Computed values

RuO on the (10-15) surface of ruthenium | rev-vdW-DF2 | shortest bond between an Ru atom of the adsorbate and an Ru atom of the surface: 2.48 angstrom | d<sub>min</sub>(O–Ru), adsorbate O to surface Ru: 2.06 angstrom | d(Ru–O) in the adsorbate: 2.00 angstrom